DFT results

Ir2RuSr6O12 [C2/m, #12]; r2SCAN; density 6.90 g/cm³
Sb2Se3 [Fdd2]; r²SCAN+rVV10; density 5.61 g/cm³ [experiment: Sb2Se3 (orthorhombic, Pnma): density = 5.81 g/cm³ (298 K)]
Ba3SrZn [P21/m]; r2SCAN; density 3.61 g/cm³
Pt3RhMg4 [P4/mmm, #123]; r2SCAN (remark: elastically unstable); density 10.7 g/cm³
cubic inverse Heusler SnRhMn2; r2SCAN (remark: elastically unstable); density 8.73 g/cm³
Au6Cu [R-3m, #166]; r2SCAN (remark: elastically unstable); density 17.5 g/cm³
PtNi3Ca2Ge4 [P-4m2, #115]; r2SCAN; density 7.41 g/cm³
Ag4Zn3Al [P4/mmm]; r2SCAN; density 8.67 g/cm³
Pt4RhBa2Sb3 [P-4m2, #115]; r2SCAN; density 10.8 g/cm³
V3NbC2 [Imma, #74]; r2SCAN; density 6.30 g/cm³
In4Ag3PdBa2 [P-4m2, #115]; r2SCAN; density 7.28 g/cm³
Ba3O5C [I4/mcm, #140]; r2SCAN; density 6.04 g/cm³
Fe2V(PO4)3 [C2/c]; r²SCAN+U; density 3.48 g/cm³
ordered Ba0.25Sr0.75TiO3 [P4/mmm, #123]; r2SCAN; density 5.36 g/cm³
InCo4Ti [F-43m, #216]; r2SCAN; density 8.36 g/cm³
TaRuAgO6 [P312, #149]; r2SCAN (remark: elastically unstable); density 7.33 g/cm³
Ga2Zn2Au2Y [R-3m, #166]; r2SCAN; density 9.82 g/cm³
Ce2Rh2Ga [P-1]; r2SCAN; density 9.02 g/cm³
Al2Fe5Cr [I4/mmm, #139]; r2SCAN (remark: elastically unstable); density 6.39 g/cm³
Pd3Sb [Pmmn, #59]; r2SCAN (remark: elastically unstable); density 11.3 g/cm³
FeBa3S5 [Pnma, #62]; r²SCAN+rVV10; density 4.34 g/cm³
CuRuLa3 [C2/m, #12]; r2SCAN; density 7.19 g/cm³
BaCaF5 [Pmmm]; r2SCAN; density 4.44 g/cm³
MnLaBaSe3 [Cmcm, #63]; r²SCAN+rVV10 (remark: elastically unstable); density 5.55 g/cm³
CaCoAs2 [P4/nmm]; r2SCAN; density 5.43 g/cm³
Sn2AuPtBa [P4/nmm, #129]; r2SCAN; density 10.1 g/cm³
Cr4InCoSe8 [F-43m, #216]; r2SCAN; density 5.57 g/cm³
In3Mg2Sr [P63/mmc, #194]; r2SCAN; density 4.97 g/cm³
PrMn7O12 [C2/m]; r²SCAN+U; density 5.70 g/cm³
Cu8CaP4 [I4/m, #87]; r2SCAN (remark: elastically unstable); density 5.90 g/cm³
Ba2NiPt3Sn4 [P-4m2]; r2SCAN; density 9.71 g/cm³
Bi2Gd3O8 [Cm, #8]; r2SCAN; density 8.34 g/cm³